tetragonal TiAlN2 (I4_1/amd), C interstitial, C kicks out one N and occupies its site, CH4 and H2 partial pressures of 1 bar each, neglecting compound formation by RPBE on rescaled r2SCAN geometries (remark: not checked against measurements) => log10 of the carbon solubility (atoms per host atom) at 100 °C -68.8, log10 of the carbon solubility (atoms per host atom) at 400 °C -35.9, log10 of the carbon solubility (atoms per host atom) at 800 °C -20.4